1. hexagonal Sc5MgGa3 in P6_3/mcm, (10-10) facet: DFT (r2SCAN) γ_surf 1.3 J/m2
2. tetragonal MgIrIn5 in P4/mmm, (113) facet: DFT (r2SCAN) γ_surf 0.6 J/m2
3. cubic In4As3P in P-43m, (331) facet: r2SCAN+rVV10 (remark: may be polar) γ_surf 0.9 J/m2
4. tetragonal AgCd2AlTe4 in I-4, (110) facet: DFT (r2SCAN) (remark: may be polar) γ_surf 0.3 J/m2
5. hexagonal AuGaO2 in P6_3/mmc, (10-11) facet: DFT (r2SCAN) (remark: may be polar) γ_surf 1.2 J/m2
6. sulvanite Cu3NbTe4 in P-43m, (100) facet: DFT (r2SCAN) γ_surf 0.4 J/m2
7. monoclinic Cu2In2SeS3 in C2, (11-1) facet: DFT (r2SCAN) γ_surf 0.5 J/m2
8. monoclinic bismuth titanium niobate in P2_1, (100) facet: r2SCAN+rVV10 γ_surf 1.1 J/m2